4H-SiC (P63mc), N on C's site next to Si on C's site, 4H polytype, charge 0, spin 1/2, on the hexagonal site of C and the quasi-cubic site of C, about Cs symmetry, nucleus: Si with 2 C at 1.87 Å, 1 N at 1.91 Å and 1 Si at 2.17 Å, with the most spin by PBEsol on HSE06 geometries (remark: this charge is never the stable one; the isotropic part lacks core polarization) -> isotropic ²⁹Si hyperfine coupling a -81.5 MHz, axial ²⁹Si hyperfine coupling b (A∥ = a + 2b) -12.1 MHz
beta-Si3N4, Tc_Si, charge 0, spin 1/2, about Cs symmetry, nucleus: Si with 4 N at 1.70 to 1.74 Å, 3.01 Å from the atom with the most spin, mean of 2 alike by r2SCAN on HSE06 geometries (remark: the isotropic part lacks core polarization) -> isotropic ²⁹Si hyperfine coupling a 4.56 MHz, axial ²⁹Si hyperfine coupling b (A∥ = a + 2b) -0.59 MHz
diamond cubic Si (Fd-3m), In on Si's site next to interstitial Ni, charge 0, spin 1/2, about Cs symmetry, nucleus: Si with 4 Si at 2.33 to 2.36 Å, 4.47 Å from the atom with the most spin, mean of 2 alike by PBEsol on HSE06 geometries (remark: the isotropic part lacks core polarization) -> isotropic ²⁹Si hyperfine coupling a -13.7 MHz, axial ²⁹Si hyperfine coupling b (A∥ = a + 2b) -2.99 MHz
α-quartz SiO2, S_O–Hf_Si center, charge -1, spin 1/2, about C1 symmetry, nucleus: Si with 4 O at 1.60 to 1.62 Å, 4.89 Å from the atom with the most spin by DD-PBE0 on HSE06 geometries (remark: this charge is never the stable one; the isotropic part lacks core polarization) -> isotropic ²⁹Si hyperfine coupling a -34.3 MHz, axial ²⁹Si hyperfine coupling b (A∥ = a + 2b) -1.71 MHz
O4 Si1 Zr1 (I41/amd), P_Si–N_O center, charge -1, spin 1/2, about C1 symmetry, nucleus: Si with 4 O at 1.61 to 1.63 Å, 3.68 Å from the atom with the most spin by PBEsol on HSE06 geometries (remark: this charge is never the stable one; the isotropic part lacks core polarization) -> isotropic ²⁹Si hyperfine coupling a -0.30 MHz, axial ²⁹Si hyperfine coupling b (A∥ = a + 2b) -0.56 MHz
zincblende Si0.5Ge0.5, Y_Si, an ordered alloy, charge 0, spin 1/2, about Cs symmetry, nucleus: Si with 4 Ge at 2.37 to 2.42 Å, 2.37 Å from the atom with the most spin, mean of 2 alike by r2SCAN on HSE06 geometries (remark: sensitive to the k-mesh; the isotropic part lacks core polarization) -> isotropic ²⁹Si hyperfine coupling a -24.9 MHz, axial ²⁹Si hyperfine coupling b (A∥ = a + 2b) -2.30 MHz
sinoite (Si2N2O), Co_Si, charge +1, spin 3, about C1 symmetry, nucleus: Si with 1 O at 1.61 Å and 3 N at 1.71 to 1.76 Å, 3.22 Å from the atom with the most spin, mean of 2 alike by r2SCAN on HSE06 geometries (remark: the isotropic part lacks core polarization) -> isotropic ²⁹Si hyperfine coupling a 3.25 MHz, axial ²⁹Si hyperfine coupling b (A∥ = a + 2b) -0.37 MHz
HfSiO4 (I41/amd), Co on Hf's site, charge +1, spin 3, about C1 symmetry, nucleus: Si with 4 O at 1.59 to 1.67 Å, 3.34 Å from the atom with the most spin by DD-PBE0 on HSE06 geometries (remark: a lower, rearranged state exists; the ground state is unsure; the isotropic part lacks core polarization) -> isotropic ²⁹Si hyperfine coupling a 4.88 MHz, axial ²⁹Si hyperfine coupling b (A∥ = a + 2b) -0.26 MHz